DFT results

| formula | space group | system | theory | remark | result |
|---|---|---|---|---|---|
| Cd₃Ga₂O₈Sn | Cm, #8 | (001) biaxial strain, ε = -1.2% | DFT-LDA | doubtful | directionally averaged hole effective mass (harmonic mean) 1.698 m_e |
| PtCoNiSi6 | P3m1 | - | SevenNet-0 (machine-learned potential) | - | formation energy -0.44 eV atom⁻¹ |